First-principles data

rVV10 run on CaAgSeCl [R-3m, No. 166] finished: softest optical mode frequency at q = 0 (negative if unstable) = 49.89 cm^-1
GFN1-xTB (tight binding) run on InGa3P3As [Amm2, No. 38], +1% axial strain in the [001] direction finished: softest optical mode frequency at q = 0 (negative if unstable) = 49.19 cm^-1
hybrid DFT (HSE06) run on Ta5Fe [P4/mmm, No. 123], under biaxial strain of -2.4% in the (100) plane finished: softest optical mode frequency at q = 0 (negative if unstable) = 42.14 cm^-1
PET-MAD-S 1.6 (machine-learned potential) run on RaInO6I [P312, No. 149] finished: softest optical mode frequency at q = 0 (negative if unstable) = 80.36 cm^-1
MEAM (force field) run on L12 FePd3 [Pm-3m, No. 221] finished: softest optical mode frequency at q = 0 (negative if unstable) = 122.8 cm^-1
PET-OMAD-S+D3(BJ) (machine-learned potential) run on Sb4SSeTe4 [Pm, No. 6] finished: softest optical mode frequency at q = 0 (negative if unstable) = 53.77 cm^-1
hybrid DFT (HSE06) run on CaTeO4 [P2/c, No. 13] finished: softest optical mode frequency at q = 0 (negative if unstable) = 100.2 cm^-1
DFT (r2SCAN) run on GaIn3As4 [P-3m1, No. 164], shear strain of +3% between the [1-100] and [0001] directions finished: softest optical mode frequency at q = 0 (negative if unstable) = 35.52 cm^-1